Simulation summary

Crystal & System & Theory & Remark & ⁹¹Zr dipolar hyperfine term T (A∥ = a_iso + 2T) [MHz] \\
\hline
monoclinic zirconia & substitutional Si on the Zr site adjacent to substitutional C on the O site, charge +3, spin 1/2, on the O site with 3 Zr at a mean 2.09 Å, about C1 symmetry, nucleus: Zr with 6 O at 2.02 to 2.26 Å and 1 C at 2.73 Å, 2.73 Å from the atom with the most spin & DD-PBE0 on HSE06 geometries & the isotropic part lacks core polarization & -5.53 \\